| Formula | Symmetry | System | experiment | Method | Remark | Result |
|---|---|---|---|---|---|---|
| Ta2HfC2 | Immm, orthorhombic | (103) surface | - | GGA-PBEsol | - | surface energy γ 2.39 J/m^2 |
| TaNb6Sb | Pm-3 | (211) surface | - | GGA-PBEsol | - | electron work function 3.95 eV |
| Cd2NiTeO6 | P21/c | - | - | r2SCAN+rVV10 | - | average volume per atom 11.3 Å3/atom |
| RuIn26N27 | F-43m, cubic | - | - | HSE06 hybrid DFT | - | average volume per atom 15.4 Å3/atom |
| α-plumbic oxide | Pbcn, orthorhombic | cobalt interstitial (Co_i) | - | r2SCAN meta-GGA | - | binding energy E_b of one inserted Co atom 2.77 eV; ΔV_rel(Co_i) 29.3 Å^3; M_tot(host cell + one Co atom) − M_tot(host cell) 0.00 μB |
| Rb3U4O12 | Im-3m | - | - | a search for hops corrected in HSE06 (with a learned potential, which alone relaxed some or all structures) | here with no correction for the supercell's size | V_O hopping barrier E_mig for the easiest percolating pathway at the HSE06 level 0.88 eV |
| Na2BrCl | R-3m | (10-17) surface | - | r2SCAN meta-GGA | - | surface energy γ 0.28 J/m^2 |
| Sn2NiLa | Cmcm, orthorhombic | - | - | r2SCAN meta-GGA | - | crystal density 7.67 g/cm³; decomposition energy ΔE_d (compound minus competing phases) -24 meV atom⁻¹; atomisation energy per atom 4.47 eV atom⁻¹; total density of states (TDOS) at E_F 0.47 per eV per atom |
| Zn9Au2Na | I4_1/amd, tetragonal | - | - | r2SCAN meta-GGA | - | crystal density 8.47 g/cm³; decomposition energy ΔE_d (compound minus competing phases) 24 meV atom⁻¹; atomisation energy per atom 1.91 eV atom⁻¹; total density of states (TDOS) at E_F 0.29 per eV per atom |
| Tl7Hg2 | P-3m1, trigonal | - | - | r2SCAN+rVV10 | - | shear modulus 6 GPa; Young's modulus 18 GPa |
| ThTi2O6 (thorium titanate) | C2/c, monoclinic | - | density = 6.462 g/cm³ (α, synthetic, flux method, X-ray diffraction) | r2SCAN meta-GGA | - | crystal density 6.43 g/cm³; decomposition energy ΔE_d (compound minus competing phases) 2 meV atom⁻¹; atomisation energy per atom 7.21 eV atom⁻¹ |
| ordered Ga0.5Al0.5Sb | R3m, rhombohedral | - | - | HSE06 hybrid DFT | - | magnetization M 0.00 μ_B/atom |
| ordered Sr0.5Ca0.5O | I4_1/amd, tetragonal | - | - | r2SCAN meta-GGA | - | shear modulus 68 GPa; Young's modulus 167 GPa |
| hematite (diiron trioxide) | - | - | saturation moment per atom = 0.002 μB (α (hematite), in a saturating field, along perpendicular to [111], weak ferromagnetic moment of canted antiferromagnet) | r2SCAN+U | - | magnetization M 0.00 μ_B/atom |
| IrLa2O6 | P2_1/c, monoclinic | - | - | r2SCAN meta-GGA | - | crystal density 7.12 g/cm³; decomposition energy ΔE_d (compound minus competing phases) -31 meV atom⁻¹; atomisation energy per atom 6.03 eV atom⁻¹ |
| Hf27Zr26MoN54 | P-1 | - | - | r2SCAN meta-GGA | - | average volume per atom 11.8 Å3/atom |